Computed values

Compound; Symmetry; Method; Remark; Result
Ta-Nb-Rh compound Ta3NbRh4; I4/mmm; DFT (PBEsol); without LO-TO splitting; highest optical phonon frequency at Γ 233 cm⁻¹
Ca-Cd-Bi compound Ca2CdBi2; Cmc2_1; r2SCAN meta-GGA; -; E_f -0.81 eV atom⁻¹